First-principles data

At the r2SCAN level, UNSe (P4/nmm) shows a site moments (U) of 1.06 μB, a site moments (N) of -0.15 μB and a site moments (Se) of -0.18 μB.

According to r2SCAN+rVV10, BaCaRh2Si2 (#99) has a site moments (Ba) of 0.04 μB.

At the r2SCAN+U+rVV10 level, Co2NpBr8 (#12) shows a site moments (Np) of 3.00 μB.

According to r2SCAN, V2Fe21B6 (#225) has a site moments (V) of -1.78 μB and a site moments (B) of -0.21 μB.

At the r2SCAN+rVV10 level, La4CuTe3 (Cmmm) shows a site moments (Cu) of 0.09 μB.

At the r2SCAN level, Ti4FeIr (P4/mmm) shows a site moments (Fe) of 0.81 μB.

At the r2SCAN level, Pt2NiAl (#225) shows a site moments (Pt) of -0.03 μB and a site moments (Ni) of 0.53 μB.

According to r2SCAN+rVV10, C2H7CeO8S (#2) has a site moments (Ce) of 0.95 μB.